| crystal | space group | system | functional | result | expt. |
|---|---|---|---|---|---|
| Ta2NbRe | Fm-3m | - | DFT (r2SCAN) | magnetization M 0.00 μ_B/atom | - |
| MgBeSi$_2$P$_4$ | I$\bar{4}$ | - | DD-RSH-CAM | calculated band gap 2.09 eV | - |
| Ti$_8$ON$_7$ | Fm$\bar{3}$m | - | DFT (r2SCAN) | volumetric mass density 5.41 g/cm3; energy relative to the most stable decomposition products 2 meV/atom; crystal binding energy relative to isolated atoms 6.66 eV per atom; DOS at E$_F$ 0.39 per eV per atom | - |
| Li$_4$RuH$_5$ | I4/m | (110) facet | DFT (PBEsol) | surface energy 0.57 J/m2 | - |
| alpha″-Fe$_8$N | - | - | DFT (r2SCAN) | largest site-resolved magnetic moment 3.02 Bohr magnetons; spontaneous magnetization 2.43 T; absolute value of the spin polarization at E$_F$ 39 %; E(lowest non-FM order) − E(FM) 223.1 meV per magnetic atom | ordered moment 2.8 μB (α'', powder, for Fe, 298 K, average over Fe sites, approximate, neutron diffraction), saturation magnetisation 2.41 T (298 K) |
| RbScTe$_2$ | R$\bar{3}$m | - | DFT (r2SCAN) | volumetric mass density 4.67 g/cm3; energy relative to the most stable decomposition products -42 meV/atom; crystal binding energy relative to isolated atoms 3.80 eV per atom | - |
| Zn2GeSiAs4 | I-4 | - | DFT (r2SCAN) | magnetization M 0.00 μ_B/atom | - |
| AlMo$_2$O$_6$ | P4$_2$/mnm | spin-restricted | DFT (r2SCAN) | cell volume per atom 10.2 A^3/atom | - |